First-principles data

bare β-Si3N4(0001), surface Si atom (bonded to 3 N, and to N of the adsorbate; 0.3 Å below the adsorbate-free surface's top heavy atom; one of 3 alike) beside intact adsorbed ZrCp(NMe2)3, coverage 0.67 per nm²
functional: r2SCAN on r2SCAN+rVV10 geometries
remark: the surface is metastable, as it has a lower form; partly dissociated, with a bond stretched by over 18%
ground-state partial charge on Si from Bader analysis: 3.05 e
Bader charge on Si in the core-hole state, including the charge of the hole: 2.94 e
range of initial-state Si 2p3/2 core-level shifts among like atoms (max − min): 0.09 eV